DFT results

Compound & System & Functional & Remark & Result \\
\hline
breaking of the silicon-silicon bond in SiH$_2$(OH)-SiH$_2$F (a molecular model of silicon) by liquid water & associative pathway in pure water, 3 extra explicit H2O & DLPNO-CCSD(T)/CBS//B3LYP-D4 plus ωB97M-V/SMD solvation & this method missed its lab check & overall free-energy barrier ΔG‡ (25 °C, largest climb from the reactants or any earlier minimum) 117.3 kJ mol⁻¹; common logarithm of the transition-state theory (TST) rate per bond per second in pure water at 25 °C -7.8 \\
aqueous cleavage of the Hf-O bond of Hf(OH)3-OZr(OH)3 (a cluster model of doped or mixed HfO2) by HF with H3O⁺ & 3 additional explicit water molecules, 1 M pre-associated etchant, alternative to the lowest pathway found, incoming group binds to the metal first & PBE0-D3(BJ)/SMD//B3LYP-D4 & this method missed its lab check; the metal has fewer neighbors than in many solids, so may react far more easily than its film; the metal may hold too few waters; ωB97M-V's barriers on metals are below measured ones; forms with a further bridge, which can be much lower, were left out & overall free-energy barrier ΔG‡ (25 °C, largest climb from the reactants or any earlier minimum) 68.9 kJ mol⁻¹ \\
H$_3$O⁺-promoted acid hydrolysis of the Si–O bond of the SiF$_3$–OB(OH)$_2$ cluster in water (model of borosilicate glass) & 1 M etchant, 3 more waters treated explicitly, associative channel, distinct from the lowest-lying path found & ωB97M-V/SMD//B3LYP-D4 & this method missed its lab check; rough, as a constrained structure stands in for a saddle; probably too high, as the hydronium must stay beside the bond & overall free-energy barrier ΔG‡ (25 °C, largest climb from the reactants or any earlier minimum) 71.9 kJ mol⁻¹ \\
Si–O bond cleavage in the silicon oxynitride cluster model Si(NHSiH$_3$)$_2$(OH)-OSiH$_3$ by H$_3$PO$_4$ in aqueous solution & 1 M etchant, 3 more waters treated explicitly, associative channel, distinct from the lowest-lying path found & LC-ωPBE-D3(BJ)/SMD//B3LYP-D4 & this method missed its lab check & overall free-energy barrier ΔG‡ (25 °C, largest climb from the reactants or any earlier minimum) 69.8 kJ mol⁻¹ \\
aqueous-phase oxidation, with HO$_2$⁻ as the oxidant, of the germanium–silicon bond in the Ge(OSiH$_3$)(SiH$_3$)$_2$-SiH$_3$ cluster used to model SiGe under its native oxide & microsolvated by 3 additional H2O, c(etchant) = 1 mol/L, oxidation in multiple steps & LC-ωPBE-D3(BJ)/SMD//B3LYP-D4 & this method missed its lab check; ωB97M-V's barriers for Ge and SiGe are far above those from measured etch rates & overall free-energy barrier ΔG‡ (25 °C, largest climb from the reactants or any earlier minimum) 52.9 kJ mol⁻¹; log10 k (Eyring, per bond, k in s⁻¹, 25 °C, 1 M etchant) 3.5 \\
aqueous cleavage of the Al-N bond of [Al(OH)3-NH2]⁻ (a cluster model of AlN in an alkali) by F⁻ & extra explicit waters: 3, etchant: 1 M, path: new group binds to the metal first & ωB97M-V/C-PCM//B3LYP-D4 & this method missed its lab check; continuum solvation is poor at so high a charge; the metal has fewer neighbors than in many solids, so may react far more easily than its film; the metal may hold too few waters; ωB97M-V's barriers on metals are below measured ones & overall free-energy barrier ΔG‡ (25 °C, largest climb from the reactants or any earlier minimum) 53.2 kJ mol⁻¹; log10 k (Eyring, per bond, k in s⁻¹, 25 °C, 1 M etchant) 3.5 \\
silicon–carbon bond rupture by HF together with a second HF in water for the SiF$_3$–CH$_3$ cluster representing a low-k organosilicate & with 3 extra water molecules treated explicitly, 1 mol L⁻¹ preassembled etchant, via an associative pathway & r²SCAN-D4/SMD//B3LYP-D4 & this method missed its lab check & overall free-energy barrier ΔG‡ (25 °C, largest climb from the reactants or any earlier minimum) 123.0 kJ mol⁻¹; lg(k/s⁻¹) per bond from Eyring theory at 25 °C and c(preassociated etchant) = 1 mol/L -8.8 \\
aqueous cleavage of the Si-Cl bond of Si(OSiH3)3-Cl (a cluster model of SiO2 with leftover Cl) by water (helped by HF) & associative attack at 1 molar etchant, with 3 more water molecules included explicitly & r²SCAN-D4/SMD//B3LYP-D4 & this method missed its lab check & overall free-energy barrier ΔG‡ (25 °C, largest climb from the reactants or any earlier minimum) 56.9 kJ mol⁻¹; log10 k (Eyring, per bond, k in s⁻¹, 25 °C, 1 M etchant) 2.8 \\
aqueous cleavage of the In-O bond of In(OH)2(H2O)-OZn(OH)(H2O)2 (a cluster model of an oxide of In, Ga, Zn or Sn, such as IGZO or ITO) by F⁻ & extra explicit H2O: 3, etchant: 1 mol/L, path: alternative to lowest found, mechanism: metal binds incoming group first & ωB97M-V/SMD//B3LYP-D4 & this method missed its lab check; rough, as a constrained structure stands in for a saddle; the metal has fewer neighbors than in many solids, so may react far more easily than its film; the metal may hold too few waters; ωB97M-V's barriers on metals are below measured ones; forms with a further bridge, which can be much lower, were left out & overall free-energy barrier ΔG‡ (25 °C, largest climb from the reactants or any earlier minimum) 45.5 kJ mol⁻¹ \\
the aqueous cleavage of the Ge-N bond of Ge(OH)3-NH2 (a cluster model of the oxidised surface of a nitride of Ge) by H2O2 (keeping its O-O bond) & 3 further explicit waters, etchant at 1 mol/L, associative path & LC-ωPBE-D3(BJ)/SMD//B3LYP-D4 & this method missed its lab check & overall free-energy barrier ΔG‡ (25 °C, largest climb from the reactants or any earlier minimum) 48.8 kJ mol⁻¹; log10 k (Eyring, per bond, k in s⁻¹, 25 °C, 1 M etchant) 4.2 \\
the aqueous cleavage of the Al-O bond of Al(OH)2(H2O)-OSi(OH)3 (a cluster model of a silicate of Al) by water & 3 further explicit waters, in pure water, hydrolysis & LC-ωPBE-D3(BJ)/SMD//B3LYP-D4 & this method missed its lab check; the metal has fewer neighbors than in many solids, so may react far more easily than its film; the metal may hold too few waters; ωB97M-V's barriers on metals are below measured ones; forms with a further bridge, which can be much lower, were left out & overall free-energy barrier ΔG‡ (25 °C, largest climb from the reactants or any earlier minimum) 42.1 kJ mol⁻¹; common logarithm of the transition-state theory (TST) rate per bond per second in pure water at 25 °C 5.4 \\
aqueous cleavage of the Si-C bond of Si(OH)3-CH2OH (a cluster model of a low-k film, as made or after a plasma) by HF & associative attack at 1 molar etchant, with 3 more water molecules included explicitly & r²SCAN-D4/SMD//B3LYP-D4 & this method missed its lab check & overall free-energy barrier ΔG‡ (25 °C, largest climb from the reactants or any earlier minimum) 131.5 kJ mol⁻¹; log10 k (Eyring, per bond, k in s⁻¹, 25 °C, 1 M etchant) -10.2 \\
aqueous cleavage of the Si-O bond of Si(CH2Cl)(OH)2-OSiH3 (a cluster model of a low-k film or a silane's monolayer) by OH⁻ & associative attack at 1 molar etchant, with 3 more water molecules included explicitly & PBE0-D3(BJ)/SMD//B3LYP-D4 & this method missed its lab check & overall free-energy barrier ΔG‡ (25 °C, largest climb from the reactants or any earlier minimum) 59.6 kJ mol⁻¹; log10 k (Eyring, per bond, k in s⁻¹, 25 °C, 1 M etchant) 2.3 \\
the aqueous cleavage of the Si-O bond of Si(OH)3-OAs(OH)2 (a cluster model of arsenic-doped oxide) by water & 3 further explicit waters, in pure water, associative path & ωB97M-V/SMD//B3LYP-D4 & this method missed its lab check & overall free-energy barrier ΔG‡ (25 °C, largest climb from the reactants or any earlier minimum) 80.5 kJ mol⁻¹; common logarithm of the transition-state theory (TST) rate per bond per second in pure water at 25 °C -1.3 \\
reaction of Si(NH$_2$)(OH)$_2$-NH$_2$ (SiN cluster model) with liquid water to break the Si-N bond & associative pathway in pure water, 3 extra explicit H2O & r²SCAN-D4/SMD//B3LYP-D4 & this method missed its lab check; ωB97M-V's Si-N barriers are far below those from measured etch rates & overall free-energy barrier ΔG‡ (25 °C, largest climb from the reactants or any earlier minimum) 45.0 kJ mol⁻¹; common logarithm of the transition-state theory (TST) rate per bond per second in pure water at 25 °C 4.9 \\
aqueous cleavage of the Si-O bond of Si(OH)2(O⁻)-OSiH3 (a cluster model of SiO2 in an alkali) by water & associative pathway in pure water, 3 extra explicit H2O & DLPNO-CCSD(T)/CBS//B3LYP-D4 plus ωB97M-V/SMD solvation & this method missed its lab check & overall free-energy barrier ΔG‡ (25 °C, largest climb from the reactants or any earlier minimum) 55.5 kJ mol⁻¹; common logarithm of the transition-state theory (TST) rate per bond per second in pure water at 25 °C 3.1 \\
Si(NH$_2$)$_2$F-NHSiH$_3$ + H$_3$O⁺ acid hydrolysis reaction in water (Si–N cleavage, silicon nitride cluster model) & 1 further explicit water, etchant at 1 mol/L, associative path & DLPNO-CCSD(T)/CBS//B3LYP-D4 plus ωB97M-V/SMD solvation & this method missed its lab check; probably overstates the barrier, as another protonated group would leave first; with so few waters the separated reactants lie too high, so the etchant seems too reactive; ωB97M-V's Si-N barriers are far below those from measured etch rates & overall free-energy barrier ΔG‡ (25 °C, largest climb from the reactants or any earlier minimum) 83.2 kJ mol⁻¹; log10 k (Eyring, per bond, k in s⁻¹, 25 °C, 1 M etchant) -1.8 \\
Si cluster model SiH$_2$(OH)-SiH(SiH$_3$)$_2$ undergoing Si-Si oxidation by aqueous peroxyacetic acid & 3 extra explicit H2O, [etchant] = 1 M, multistep oxidation, not the lowest path found & ωB97M-V/C-PCM//B3LYP-D4 & this method missed its lab check & overall free-energy barrier ΔG‡ (25 °C, largest climb from the reactants or any earlier minimum) 92.4 kJ mol⁻¹ \\
aqueous-phase reaction of OH⁻ with SiH$_2$(OH)-SiH(SiH$_3$)$_2$ (Si cluster model) that breaks the Si-Si bond & 3 additional explicit water molecules, 1 M etchant, direct pathway without adduct formation & DLPNO-CCSD(T)/CBS//B3LYP-D4 plus ωB97M-V/SMD solvation & this method missed its lab check & overall free-energy barrier ΔG‡ (25 °C, largest climb from the reactants or any earlier minimum) 83.6 kJ mol⁻¹; log10 k (Eyring, per bond, k in s⁻¹, 25 °C, 1 M etchant) -1.9 \\
Si–N bond-breaking reaction between HF$_2$⁻ and a cluster mimicking silicon nitride (Si(NH$_2$)(OH)$_2$-N(SiH$_3$)$_2$) under aqueous conditions & associative attack at 1 molar etchant, with 3 more water molecules included explicitly & LC-ωPBE-D3(BJ)/SMD//B3LYP-D4 & this method missed its lab check; probably overstates the barrier, as another protonated group would leave first; ωB97M-V's Si-N barriers are far below those from measured etch rates & overall free-energy barrier ΔG‡ (25 °C, largest climb from the reactants or any earlier minimum) 62.6 kJ mol⁻¹; log10 k (Eyring, per bond, k in s⁻¹, 25 °C, 1 M etchant) 1.8 \\
Ge–Si oxidation by HO$_2$⁻(aq) in SiGe modeled as the GeH(SiH$_3$)$_2$-SiH$_3$ cluster & microsolvated by 3 additional H2O, c(etchant) = 1 mol/L, oxidation in multiple steps & ωB97M-V/C-PCM//B3LYP-D4 & this method missed its lab check; ωB97M-V's barriers for Ge and SiGe are far above those from measured etch rates & overall free-energy barrier ΔG‡ (25 °C, largest climb from the reactants or any earlier minimum) 42.8 kJ mol⁻¹; log10 k (Eyring, per bond, k in s⁻¹, 25 °C, 1 M etchant) 5.3 \\
Si(SiH$_3$)$_2$(OH)-SiH$_3$ + HO$_2$⁻ reaction in water (Si–Si bond oxidation, silicon cluster model) & multi-step oxidation in 1 M etchant, no added explicit water molecules & ωB97M-V/C-PCM//B3LYP-D4 & this method missed its lab check; with so few waters the separated reactants lie too high, so the etchant seems too reactive & overall free-energy barrier ΔG‡ (25 °C, largest climb from the reactants or any earlier minimum) 42.6 kJ mol⁻¹; log10 k (Eyring, per bond, k in s⁻¹, 25 °C, 1 M etchant) 5.3 \\
attack of H$_2$O$_2$ on the oxidized hafnium nitride surface model Hf(OH)$_3$-NHHf(OH)$_3$ in water that cleaves Hf–N and leaves O–O intact & extra explicit waters: 3, etchant: 1 M, path: new group binds to the metal first & PBE0-D3(BJ)/SMD//B3LYP-D4 & this method missed its lab check; the metal has fewer neighbors than in many solids, so may react far more easily than its film; the metal may hold too few waters; ωB97M-V's barriers on metals are below measured ones; forms with a further bridge, which can be much lower, were left out & overall free-energy barrier ΔG‡ (25 °C, largest climb from the reactants or any earlier minimum) 57.9 kJ mol⁻¹; log10 k (Eyring, per bond, k in s⁻¹, 25 °C, 1 M etchant) 2.6 \\
Si–O bond cleavage by H2O in the hafnium silicate cluster Si(OH)$_3$-OHf(OH)$_3$ in aqueous solution & associative mechanism in pure water, 3 extra explicit H2O, alternative to the lowest-energy path found & LC-ωPBE-D3(BJ)/SMD//B3LYP-D4 & this method missed its lab check; the metal has fewer neighbors than in many solids, so may react far more easily than its film; the metal may hold too few waters; forms with a further bridge, which can be much lower, were left out & overall free-energy barrier ΔG‡ (25 °C, largest climb from the reactants or any earlier minimum) 88.4 kJ mol⁻¹ \\